{"compound": "hydroxylated α-Al2O3(0001), with 15.3 bridging OH per nm², then modified (OH replaced by Br: 0.7 per nm²)", "system": "recoil ejection of Br from the surface, kick along the outward normal to the Br atom, which has 1 Br-Al bond to the surface and is outermost, 1.37 nm² cell at 0 K", "method": "r2SCAN", "Br–Al distance (bond to the surface, before recoil) [angstrom]": 2.96, "Bader charge on the kicked Br atom before the kick [e]": -0.77, "mean Bader charge on the bonded Al neighbors before the kick [e]": 2.47}
{"compound": "reaction Al(CH3CH(CH2)CH3)(acac)* → Al(acac)* + CH3CH(CH2)CH3* on Al/Cu-terminated θ-CuAl2(101)", "system": "acac: acetylacetonate", "method": "harmonic transition-state theory on optB88-vdW//rev-vdW-DF2", "remark": "the same calculation in rev-vdW-DF2 missed its lab check on barriers", "log10 of the rate constant of the forward reaction in s⁻¹ at 200 °C": 1.4, "log10 of the rate constant of the forward reaction in s⁻¹ at 300 °C": 3.4, "log10 of the rate constant of the forward reaction in s⁻¹ at 400 °C": 4.8, "log₁₀(k_−1/s⁻¹), reverse step, per site with θ = 1 for each reacting adsorbate, T = 300 °C": 9.7}
{"compound": "the aqueous cleavage of the Ge-Ge bond of Ge(OH)3-GeH3 (a cluster model of germanium) by HF with H3O⁺", "system": "3 further explicit waters, etchant at 1 mol/L, its parts already together, associative path", "method": "ωB97M-V/SMD//B3LYP-D4", "remark": "this method missed its lab check", "free energy of the pre-reaction complex with respect to the isolated reactants at 25 °C [kJ/mol]": 16.1, "first transition-state Gibbs energy referenced to infinitely separated reactants (germanium–fluorine bond formation and 2 hydrogen transfers, 25 °C) [kJ/mol]": 35.1, "Gibbs free energy of the first intermediate (adduct) relative to the separated reactants at 25 °C [kJ/mol]": 9.6, "Gibbs free energy of TS2 (Ge–Ge cleavage with 2 H transfers) relative to the separated reactants at 25 °C [kJ/mol]": 175.8, "Gibbs free energy of the second intermediate (bond cleaved, new group on the central atom) relative to the separated reactants at 25 °C [kJ/mol]": 175.3, "free energy of the product complex with respect to the isolated reactants at 25 °C [kJ/mol]": 14.0}
{"compound": "initially bare CoSi2(111), ending in a Si-Co-Si trilayer, after adsorbing 3.6 I per nm²", "system": "1.10 nm² cell", "method": "RPBE//r2SCAN+rVV10", "vacuum level relative to the Fermi level [eV]": 4.46, "change in work function from the unmodified surface [eV]": -0.59}
{"compound": "bixbyite yttrium(III) oxide", "system": "complex of a silicon atom occupying an yttrium lattice site and a fluorine atom occupying an oxygen lattice site (Si_{Y}–F_{O}), global-minimum configuration found for each charge state", "method": "r2SCAN", "remark": "not checked against measurements", "(0/-1) level relative to the valence band maximum [eV]": 4.23, "shift per unit pressure of the (0/-1) defect level measured from the valence band edge, ET − EV [meV/GPa]": 51, "pressure dependence of the (0/-1) level depth below EC, d(EC − ET)/dP [meV/GPa]": -24}
{"compound": "reaction CHCCHCC* → CHCC* + CHC* on Al/Co-terminated CoAl(110) precovered with 6.6 O per nm²", "system": "lateral cell area: 0.91 nm²", "method": "r2SCAN+rVV10//rev-vdW-DF2", "remark": "the same calculation in rev-vdW-DF2 missed its lab check on clean surfaces' barriers; the energy of spin polarization is rev-vdW-DF2's; the layer rearranges into a higher form than its reference, and a lower one may exist; the barrier may be far too high, as the top wasn't joined to the reactant; no saddle, as the path falls straight to the products; the slab's lower magnetic state isn't used", "peak energy of the proposed pathway relative to the adsorbed products at infinite separation [eV]": 2.03}
{"compound": "amorphous SiO2 with 4.1 OH per nm²", "system": "those unreacted O-H bonds that were held in place (2 per cell) around the step O-H* + O-HfI3* → (O)2HfI2* + HI (earlier: HfI4 binds at O-H and loses I as HI), 1.5 nm² cell", "method": "finite-field PBEsol", "remark": "not checked against measurements; one small patch, and a learned potential made the glass; each bond is taken as a local mode", "total infrared stretching intensity before the reaction step, polarised perpendicular to the surface [km/mol]": 19}
{"compound": "argutite (germanium oxide)", "system": "complex of an arsenic atom occupying a germanium lattice site and an aluminum atom occupying a germanium lattice site (As_{Ge}–Al_{Ge}), global-minimum configuration found for each charge state", "method": "HSE06", "remark": "not checked against measurements", "relaxation volume ΔV_rel of the 0 charge state [Å³]": -1.7, "strain derivative of the formation energy in charge state 0 under tensile biaxial strain in the (001) plane [meV/%]": 19, "formation energy change per unit tensile strain under [100] uniaxial stress, defect charge 0 [meV/%]": 5}
{"compound": "the reaction hfac* + HCOOH* → Hhfac* + HCOO* on Rh(100)", "system": "Hhfac: hexafluoroacetylacetone (enol), hfac: hexafluoroacetylacetonate", "method": "harmonic transition-state theory on rev-vdW-DF2", "remark": "this method missed its lab check on barriers; a lower minimum lies just before the saddle", "log₁₀(k1/s⁻¹), forward step, per site with θ = 1 for each adsorbed reactant, T = 200 °C": 13.0, "log₁₀(k1/s⁻¹), forward step, per site with θ = 1 for each adsorbed reactant, T = 300 °C": 13.1, "log₁₀(k1/s⁻¹), forward step, per site with θ = 1 for each adsorbed reactant, T = 400 °C": 13.1}
{"compound": "ζ-niobia", "system": "strontium atom occupying a niobium lattice site (Sr_{Nb})", "method": "DD-RSH-CAM", "(-1/-3) level relative to the valence band maximum [eV]": 2.45, "(-1/-3) level's depth below the conduction band minimum [eV]": 2.36}
{"compound": "MFM capacitor at V = 0 (film: Pca21 ZrO2 (001), both electrodes: TiN (111) with Ti termination)", "system": "8 cation planes thick, rock-salt TiN strained to fit the film, abrupt single-domain model, polarization counted from cubic fluorite, with 1/2 N added for each outermost cation at its top interface, polarized away from the top interface", "method": "r2SCAN+rVV10", "remark": "the same calculation in HSE06 missed its lab check; a band edge is near the Fermi level in r2SCAN+rVV10, so carriers may spill into the film; electrons in the film probably pin an interface's barrier", "Schottky barrier for electrons ΦBn (P away from the contact) [eV]": 0.93, "electron barrier height for polarization directed toward the interface [eV]": 0.26, "p-type SBH (polarization away from the interface) [eV]": 3.50, "Φp (P pointing toward the interface) [eV]": 4.17}
{"compound": "hafnon (hafnium orthosilicate)", "system": "manganese atom occupying a hafnium lattice site (Mn_{Hf}), charge -1, spin 2, about C2v symmetry, nucleus: Mn with 6 O at 1.97 to 2.22 Å, part of the defect and with the most spin", "method": "r2SCAN on HSE06 geometries", "remark": "transition-metal guests' couplings missed their lab check; the orbital term is left out, and may be large", "isotropic hyperfine constant a of ⁵⁵Mn [MHz]": -132, "uniaxial hyperfine parameter b of manganese-55 (defined by A∥ = a + 2b) [MHz]": -30.1}
{"compound": "4H-carborundum", "system": "complex of a titanium atom occupying a silicon lattice site and a phosphorus atom occupying a carbon lattice site (Ti_{Si}–P_{C}), on the quasi-cubic site of C and the quasi-cubic site of Si, net spin 0 μB at charge +1 and 1 μB at charge 0", "method": "HSE06", "(+1/0) level relative to the valence band maximum [eV]": 2.34, "(+1/0) level's depth below the conduction band minimum [eV]": 0.80}
{"compound": "the reaction Si3H8* → SiH3SiH2SiH2* + H* on Si-terminated IrSi(011) (axes b < a < c) precovered with 2.5 CH2CHCH2 per nm²", "system": "1.57 nm² cell", "method": "harmonic transition-state theory on rev-vdW-DF2", "remark": "this method missed its lab check on clean surfaces' barriers; the layer rearranges into a higher form than its reference, and a lower one may exist; an adsorbate has partly split; an adsorbed state may be short-lived; the saddle has no imaginary mode on a rigid slab; the saddle is mainly another motion than the bond's breaking", "log₁₀(k_−1/s⁻¹), reverse step, per site with θ = 1 for each reacting adsorbate, T = 300 °C": -2.2}
{"compound": "Ru(0001) with hcp-site O at one-quarter-monolayer coverage in a (2×2) arrangement", "system": "gain peak (mostly the rock of CH3 bonded to N; the 2nd highest in wavenumber of 3 such) in the infrared difference spectrum (after less before, reacting groups only, field normal to the surface, 20 cm-1 line width) of the step Ti(NMe2)4 → Ti(NMe2)3* + NMe2*, A_cell = 1.0 nm²", "method": "r2SCAN+rVV10", "remark": "such values missed their lab check in r2SCAN+rVV10; the product may have lower forms", "harm. freq. [cm⁻¹]": 1118}
{"compound": "amorphous indium gallium zinc oxide with an atomic ratio of In:Ga:Zn = 2:3:1", "system": "O atom (bonded to 1 In and 3 Ga at 1.89 to 2.47 Å), defect-free, melt-quenched sample 3", "method": "r2SCAN with semicore states", "remark": "such values missed their lab check; a learned potential made the glass", "¹⁷O quadrupolar coupling constant C_Q [MHz]": -2.39}
{"compound": "bixbyite scandium(III) oxide", "system": "interstitial platinum (Pt_{i})", "method": "r2SCAN", "remark": "the spin is unsure; a lower state may be missing", "unpaired-spin count for q = +4": 0.0, "unpaired-spin count for q = +3": 1, "unpaired-spin count for q = +2": 0.0, "unpaired-spin count for q = 0": 0.0, "Pt site-projected magnetic moment inside the PAW augmentation sphere, defect charge +3 [μB]": 0.51}
{"compound": "amorphous InGaZnO4 with 6.9 OH per nm²", "system": "band of the antisymmetric deformation of CH3 bonded to Si (6 modes per cell) at the reacting site after the step O-H* + SiMe3(NMe2) → O-SiMe3* + HNMe2, 1.2 nm² cell", "method": "rev-vdW-DF2", "remark": "such values missed their lab check in r2SCAN+rVV10; one small patch, and a learned potential made the glass; the product may have lower forms", "intensity-weighted average harmonic wavenumber [cm⁻¹]": 1406}
{"compound": "amorphous SiOCN with 11% H (modelled as Si40O40N18C10H14)", "system": "reaction Si-C + HBr → Si-Br + H-C of one molecule with one Si-C bond, at one 2.03 Å bond picked for a low transition state, with the attacked Si bonded to 1 O, 1 N and 2 C, and the leaving C to 4 Si at angles of 99°, 115° and 116° to the bond", "method": "r2SCAN+rVV10", "remark": "the glass is a bond-switching model", "calculated E_LUMO − E_HOMO at Γ for the starting cell without the molecule [eV]": 4.34, "calculated band gap Eg of the simulation cell (Γ point, pre-reactive complex) [eV]": 4.35, "calculated Γ-point band gap of the product supercell [eV]": 3.74}
{"compound": "AlSc", "space_group": "Pm-3m", "system": "chromium atom occupying a scandium lattice site (Cr_{Sc})", "method": "PBEsol on r2SCAN geometries", "remark": "not checked against measurements", "dissolution energy of Cr with elemental bulk Cr and Sc as reference states [eV]": 1.66}
{"compound": "interstitial Ca in borosilicate glass at 4 B : 15 Si", "system": "Fermi level at the middle of the band gap", "method": "r2SCAN+rVV10 on r2SCAN geometries", "remark": "not checked against measurements; the glass is a bond-switching model", "charge state with the lowest formation energy [e]": 2}
{"compound": "monoclinic gallia", "system": "complex of a native oxygen interstitial and interstitial hydrogen (O_{i}–H_{i}), total spin moment of 1 μB in the 0 charge state and 0 μB in the -1 charge state, with a metastable structure in the 0 charge state", "method": "HISS + one-dimensional multiphonon theory with HSE06 coupling", "remark": "one charge is never the lowest (negative U); such values missed their lab check badly, and real capture can be far faster", "direct NMP electron capture cross section, 300 K, charge state 0 [cm²]": 2e-15}
{"compound": "amorphous Si2N2O terminated with 1.7 NH2, 3.4 OH and 3.4 NH groups per nm²", "system": "etch step (*NH)2(*O)Si(OH) + HCl(g) → (*NH)2SiCl(OH) + *OH (HCl breaking the Si-O back bond), 1.18 nm² slab cell, reaction at the Si with starting bonds of 1.62 and 1.66 Å to O and 1.70 and 1.73 Å to N, of which the 1.66 Å one is cleaved", "method": "HSE06-D3(BJ)//r2SCAN+rVV10", "remark": "not checked against measurements; a proton is already shared or passed in the adsorbed state; one patch of a glass that a learned potential made; one site of one small amorphous model; the surface is metastable, as it has a lower form", "reactant adsorption energy (negative if bound) [eV]": -0.82}
{"compound": "a single Os adatom on Pt(100)", "method": "transition-state theory on r2SCAN+rVV10", "remark": "this method missed its lab check on barriers; the adatom is metastable, as it's lower once it enters or rearranges the surface; the prefactor is assumed, and may be tenfold off", "adatom-surface atom exchange rate per path at 25 °C [s⁻¹]": 2.4e+09, "adatom-surface atom exchange rate per path at 100 °C [s⁻¹]": 9.7e+09, "adatom-surface atom exchange rate per path at 250 °C [s⁻¹]": 4.9e+10, "adatom-surface atom exchange rate per path at 400 °C [s⁻¹]": 1.2e+11}
{"compound": "bare monoclinic ZrO2(-111)", "system": "ordered monolayer of the carboxylic acid C7H5F9O2 (R-COOH → RCOO* + H*, R = 1H,1H,2H,2H-perfluorohexyl, H* on a surface anion), 3.38 molecules per nm², 3 per cell", "method": "rev-vdW-DF2", "remark": "this kind of calculation missed its lab check", "monolayer height, measured from the uncoated surface's highest atom to the molecules' highest atom with H omitted [angstrom]": 8.8}
{"compound": "uncovered (111) face of nickel", "system": "band of the symmetric Ni-Cl stretch of Cl bonded to three Ni (mixed with the motion of the slab's own bonds; one mode per cell) at the reacting site after the step MoO2Cl2 → MoO2Cl* + Cl*, A_cell = 0.8 nm²", "method": "PBEsol", "remark": "such values missed their lab check in r2SCAN+rVV10; the product may have lower forms", "harm. freq. [cm⁻¹]": 320}
{"compound": "amorphous In-Ga oxide (In:Ga = 1:5)", "system": "O atom (neighbours Ga at 1.88 Å (which has 4 O), Ga at 1.93 Å (5 O), Ga at 1.95 Å (5 O); 2.73 Å from the defect) at an O vacancy holding two H (charge 0; as two H on metals; the missing O was bonded to 1 In and 2 Ga; nearest metals Ga at 1.6 Å, Ga at 2.1 Å, In at 2.4 Å, Ga at 3.2 Å and Ga at 3.6 Å)", "method": "HSE06 on r2SCAN geometries", "remark": "such values missed their lab check; a learned potential made the glass", "¹⁷O quadrupolar coupling constant C_Q [MHz]": 4.59, "asymmetry parameter of the nuclear quadrupole interaction": 0.12}
{"compound": "SiBr2Cl* → SiBr2* + Cl* on the Sc/Si-terminated ScSi(010) surface (lattice constants c < a < b)", "method": "harmonic transition-state theory on r2SCAN+rVV10//rev-vdW-DF2", "remark": "the same calculation in rev-vdW-DF2 missed its lab check on barriers; the barrier may be too low, as DFT didn't follow the whole path", "log10 of the rate constant of the forward reaction in s⁻¹ at 200 °C": 11.1, "log10 of the rate constant of the forward reaction in s⁻¹ at 300 °C": 11.3, "log10 of the rate constant of the forward reaction in s⁻¹ at 400 °C": 11.5, "log₁₀(k_−1/s⁻¹), reverse step, per site with θ = 1 for each reacting adsorbate, T = 300 °C": -0.3}
{"compound": "restructured a-HfO2 with F after adsorption of 5.0 HF molecules per nm²", "system": "A = 1.20 nm² per surface cell", "method": "r2SCAN+rVV10", "remark": "a rebuilt layer, which a real surface needn't reach; from a provisional projection; one patch of a glass that a learned potential made", "average ICOHP of intact back bonds to F and O after modification, for surface Hf bonded to 1 added F [eV]": -4.27}
{"compound": "zincblende Si0.5Ge0.5", "system": "complex of a silicon-site vacancy and a phosphorus atom occupying a silicon lattice site (V_{Si}–P_{Si}), ordered-alloy cell, N↑ − N↓ equivalent to 2 μB with defect charge -1 and 1 μB with defect charge -2", "method": "HISS", "remark": "the same atoms are lower as another defect; the spin is unsure", "total mass-weighted distortion ΔQ (-1/-2) [amu^½ Å]": 3.53, "largest shift in atomic position between the relaxed -1 and -2 charge states [angstrom]": 0.23}
{"compound": "Mg_Al near the a-Al2O3/a-InGa3Zn2O8 interface", "system": "0.0 Å into the amorphous InGa3Zn2O8 from interface 1, at a site bonded to 5 O, Fermi level at the VBM of amorphous InGa3Zn2O8, against hcp Mg and fcc Al", "method": "HISS", "remark": "one site in one model; a hybrid's energy for a metal is a doubtful reference; not checked against measurements", "ΔHf (q = +1) [eV]": 2.65, "ΔHf (q = 0) [eV]": 4.40, "ΔHf (q = -1) [eV]": 5.56}
{"compound": "AlN(10-10) with one OH on each surface Al atom and one H on each surface N atom", "system": "B atom (bonded to 3 Cl, and to O of the surface) of intact adsorbed BCl3, adsorbate coverage of 1.08 per nm²", "method": "HSE06 ΔSCF on r2SCAN+rVV10 geometries", "remark": "not checked against measurements; the surface is metastable, as it has a lower form; a bond of the surface opens", "boron 1s core-electron binding energy shift (ΔCEBE) from B bonded to 3 Cl in gaseous BCl3 [eV]": -3.01}